DFT results

LAK on r2SCAN geometries gives a Zn atom (bonded to 4 O; 2.60 Å from the defect) at interstitial H (charge -1; as a hydroxyl; nearest metals In at 2.5 Å, Zn at 2.6 Å, In at 2.7 Å, In at 2.9 Å and In at 2.9 Å) in amorphous In-Zn oxide (In:Zn = 2:1) (remark: such values missed their lab check; a learned potential made the glass; it may ionize in a larger cell; metals trap two of the electrons, and in HSE06 such forms are almost never as stable as charge +1; includes a lasting rearrangement of the glass) a quadrupole coupling C_Q of ⁶⁷Zn of 24.6 MHz.